First-principles data

A neutral Ru-on-Al antisite (site 1 of 2) in Ba2RuAlO6 (space group R-3m) (40-atom cell, from the pure elements) was studied in r2SCAN (remark: not the ground state), where its formation enthalpy equals 5.07 eV. Hf2Zr2WC5 (space group R3m, No. 160) was studied in PBEsol, where its near-Fermi-level density of states (DOS, window half-width ≈ 0.4 eV) equals 0.232 states/eV per atom. Within LDA, the (010) surface plane of In5AsSb4 (space group Cm, No. 8) (9.1 Å film) is found to have a computed E_g (direct) of 0.772 eV. Within PBEsol, a neutral P-on-S antisite (P_S) in a sheet of YZnPS (32-atom cell, from the pure elements) is found to have a formation enthalpy of 3.27 eV. Within PBEsol, In2Al3P5 (space group C2, No. 5) is found to have a bulk modulus B of 79 GPa. Within r2SCAN+rVV10, Au incorporated on the Nb sublattice (Au_Nb) in β-W-type Nb3In (1 in 24) is found to have a near-Fermi-level density of states (DOS, window half-width ≈ 0.4 eV) of 1.014 states/eV per atom. Within rMGGAC, MgLa12In3 (space group P4/mmm) is found to have a near-Fermi-level density of states (DOS, window half-width ≈ 0.4 eV) of 1.223 states/eV per atom. The (10-10) surface of ReO3 (space group P6/mmm) (12.3 Å film) was studied in HSE06, where its near-Fermi-level density of states (DOS, window half-width ≈ 0.2 eV) equals 0.169 states/eV per atom. Within PET-OMat-S (machine-learned potential), SrY4Se5 (space group C2/m) is found to have a shear modulus (VRH average) of 29.16 GPa, a Hill-averaged Young's modulus of 76.00 GPa, a ν_VRH of 0.303, a polycrystalline longitudinal elastic wave velocity v_l of 4.328 km s⁻¹, an isotropic aggregate V_S of 2.300 km s⁻¹ and an elastic Debye temperature θ_D of 260.8 K. Hf substituting for Ti (next to 4 Co, 6 Ti and 4 W) in Ti4WCo3 (space group P4/mmm) (1 in 16) was studied in r2SCAN, where its ΔE_sub equals 0.44 eV. A (110)-oriented slab of Mg2YAg (about 7 Å thick) was studied in HSE06, where its vacuum work function equals 3.61 eV. Within r2SCAN, Rb3TcO4 (space group I-42m, No. 121) (remark: doubtful) is found to have a m_h* (harmonic average over directions) of 5.755 m_0. Within r2SCAN, neutral N in an interstitial position (N_i) in ZrTiTe4 (space group P2/m, No. 10) (48-atom cell) is found to have a near-Fermi-level density of states (DOS, window half-width ≈ 0.4 eV) of 0.311 states/eV per atom. Within PET-MAD-S 1.6+D3(BJ) (machine-learned potential), InAl4AsPSb3 (space group Cm, No. 8) is found to have a polycrystalline longitudinal elastic wave velocity v_l of 4.795 km s⁻¹, an isotropic aggregate V_S of 2.675 km s⁻¹ and an elastic Debye temperature θ_D of 297.3 K. S incorporated on the Te sublattice (S_Te) in Cu2Te (space group C2/m, No. 12) (1 in 8) was studied in r2SCAN+SOC, where its near-Fermi-level density of states (DOS, window half-width ≈ 0.4 eV) equals 0.216 states/eV per atom. Within SevenNet-0 (machine-learned potential), Au8Ag3In2 (space group Cmmm, No. 65) is found to have a lowest zone-center optical phonon frequency (negative if imaginary) of 33.10 cm⁻¹. A neutral Mo-on-Ni antisite (site 3 of 3) in MoNi7 (space group P-6m2) (24-atom cell, Mo-rich) was studied in r2SCAN+SOC, where its formation enthalpy equals 0.39 eV. Within HSE06, the (001) surface of Ba2GeO4 (space group I4/mmm) (6.5 Å film) is found to have a computed E_g (direct) of 3.199 eV. The (101) surface plane of NiGe4 (space group P4/nbm, No. 125) (7.6 Å film) was studied in r2SCAN (remark: doubtful), where its near-Fermi-level density of states (DOS, window half-width ≈ 0.2 eV) equals 0.309 states/eV per atom. A neutral Co vacancy in ZrTaCo4 (space group F-43m) (24-atom cell) was studied in PBEsol+DMFT, where its largest lasting magnetic moment of any d shell in the paramagnetic regime equals 0.330 μ_B and its maximum instantaneous local moment of a d shell equals 1.516 μ_B. Within HSE06, the (110) surface plane of Co2Pt3 (space group I4/mmm, No. 139) (3.8 Å film) is found to have a near-Fermi-level density of states (DOS, window half-width ≈ 0.2 eV) of 0.358 states/eV per atom, a spin polarization ratio near the Fermi energy of -23.83 % and a max. atomic spin moment m_s of 2.550 μ_B. Tl4Cr2F2I3Cl3 (space group C2, No. 5) was studied in r2SCAN, where its mass density equals 5.978 g/cm³, its mean distance to the closest neighbouring atom equals 2.671 Å, its unit-cell parameter a equals 6.813 Å, its b-axis length equals 18.18 Å, its lattice parameter c equals 6.802 Å and its cell angle beta (conventional cell) equals 107.5 deg. Si incorporated on the C sublattice (Si_C) in MgSc2CSb (space group P2/m, No. 10) (1 in 6) was studied in r2SCAN, where its near-Fermi-level density of states (DOS, window half-width ≈ 0.4 eV) equals 0.480 states/eV per atom. Si substituting for Ga (next to 2 Ga, 6 Zn and 4 Zr) in Zr2Zn3Ga3 (space group Pmmm) (1 in 12) was studied in r2SCAN+SOC (remark: doubtful: it includes the strain energy of another functional's geometry), where its ΔE_sub equals 0.30 eV. Within r2SCAN, RuCu4Ni4 (space group I4/mmm, No. 139) is found to have a bulk modulus B of 197 GPa. Bi substituting for Ge (5-fold site) in Y2TaPt4Ge3 (space group C222) (1 in 9) was studied in PET-OMat-S (machine-learned potential), where its ΔE_sub equals 1.62 eV. Within r2SCAN+D3(BJ)-ATM+SOC, a sheet of In2SeS (space group P63mc) (2 layers) is found to have a CBM effective mass of 0.21 m_0. O incorporated on the S sublattice (O_S) in Sc2InS4 (space group I4_1/amd, No. 141) (1 in 16) was studied in r2SCAN, where its ΔE_sub equals -2.47 eV. Within LDA, a neutral Pd-on-Sr antisite (Pd_Sr) in BaSrMgPd (space group R3m, No. 160) (28-atom cell, from the pure elements) (remark: doubtful: it includes the strain energy of another functional's geometry) is found to have a formation enthalpy of 1.02 eV. Sn incorporated on the As sublattice (Sn_As) in Fr3Cu3As2 (space group R-3m, No. 166) (1 in 8) was studied in r2SCAN, where its unit-cell parameter a equals 6.521 Å, its lattice parameter c equals 21.37 Å, its mean dopant-site bond length (CN = 3) equals 2.534 Å and its relative change in mean atomic volume equals 1.958 %. Within r2SCAN+SOC, the (110) surface plane of RbK2P (space group Fm-3m, No. 225) (11.2 Å film) is found to have an electron affinity χ of 1.85 eV. The (10-10) surface plane of CuAuO2 (space group P6_3/mmc, No. 194) (7.7 Å film) was studied in HISS, where its total magnetic moment per atom equals 0.06 μB/atom.